Computed values

HfRhSn (space group P-62c) / DFT-r2SCAN / V/N 18.6 Å³ per atom
Re2CrO6 (space group P42/mnm) / DFT-r2SCAN / highest magnetic moment on any atom 2.23 μB / saturation magnetic polarisation Js 0.00 T / unsigned degree of spin polarisation at EF 0.0 % / energy change from FM to the most stable non-FM ordering -60 meV per magnetic atom
AgScTi2Te6 (space group P-31m) / r2SCAN, from the elastic constants / vL (polycrystal) 3.22 km/s / polycrystalline transverse sound velocity 1.74 km/s / Debye temperature θD calculated from elastic constants 188 K
SnIr2Eu2 (space group Cmmm) / DFT-r2SCAN / highest magnetic moment on any atom 6.71 μB / saturation magnetic polarisation Js 0.00 T / unsigned degree of spin polarisation at EF 0.0 % / energy change from FM to the most stable non-FM ordering -1 meV per magnetic atom
CdK4As2 (space group R-3m) / DFT-r2SCAN / theoretical density 2.58 g/cm3 / energy above the convex hull of competing phases -49 meV atom⁻¹ / cohesive energy 2.01 eV per atom
AlZnGd (space group P63mc) / DFT-r2SCAN / heat of formation -0.48 eV per atom
ordered Ta0.5Nb0.5S2 (space group P-6m2) / r2SCAN+rVV10 / V/N 19.5 Å³ per atom
GaCsH2 (space group Cmcm) / DFT-r2SCAN / magnetic moment 0.00 μ_B/atom
ordered NbBr2.5Cl1.5 (space group Cc) / r2SCAN+D4 / V/N 27.6 Å³ per atom
TiPdSi (space group Pnma) / DFT-r2SCAN / theoretical density 6.87 g/cm3 / energy above the convex hull of competing phases -92 meV atom⁻¹ / cohesive energy 5.35 eV per atom / total DOS at the Fermi energy 0.13 per eV per atom
GdOF (space group Pnma) / DFT-r2SCAN / V/N 12.9 Å³ per atom
Ni2TiAl (space group Fm-3m) / DFT-r2SCAN / magnetic moment 0.00 μ_B/atom
AgNaCs2Cl6 (space group I4/mmm) / DFT-HSE06 / calculated electronic band gap 0.93 eV
AlCrO3 (space group R3c) / DFT-r2SCAN / highest magnetic moment on any atom 2.45 μB / saturation magnetic polarisation Js 0.77 T / energy change from FM to the most stable non-FM ordering 8 meV per magnetic atom
Rb2SiP2 (space group Ibam) / HSEsol / calculated electronic band gap 1.88 eV
Li2Th3Sb2O4 (space group R-3m) / DFT-r2SCAN / theoretical density 7.92 g/cm3 / energy above the convex hull of competing phases 131 meV atom⁻¹ / cohesive energy 5.99 eV per atom